Calculated properties

We ran DFT-r2SCAN on cubic scandium gallium nitride Sc₃GaN₄ (space group #221) and found that its volume is 11.1 Å³ per atom. We ran DFT (LDA) on trigonal hafnium boride HfB₂ (space group #164) and found that its density of states within about 0.4 eV of the Fermi level is 0.084 states/eV per atom. We ran DFT-PBEsol on a neutral interstitial hydrogen atom in trigonal gallium aluminum nitride GaAlN₂ (space group #156) (simulation box of 36 atoms) and found that its largest shift of a host atom is 0.454 Å. We ran PBE+D3 on a sheet of As (space group Cmce) (3 layers) and found that its electron affinity is 4.18 eV. We ran PBE+U on rhombohedral magnesium nickel oxide MgNiO₂ (space group #166) and found that its calculated widest gap near the Fermi level is 3.215 eV and its calculated gap between filled and empty levels is 3.215 eV. When Li2TaNbO6 (space group R3) is calculated with DFT-PBEsol, the calculated widest gap near the Fermi level is 3.482 eV and the calculated gap between filled and empty levels is 3.482 eV. We ran DFT-PBEsol on a (110)-oriented surface of zinc-blende GaN (space group #216) (6.4 Å thick layer) and found that its surface energy is 1.92 J/m². We ran DFT-PBE on a tantalum substitutional on zirconium in monoclinic hafnium zirconium nitride Hf₃Zr₂N₅ (space group #12) (substituted fraction x = 1/6) and found that its lattice constant a is 5.566 Å, its lattice constant b is 3.214 Å, its lattice constant c is 13.27 Å, its mean distance from the doped site to its 6 nearest neighbours is 2.254 Å and its change in volume per atom is -0.860 %.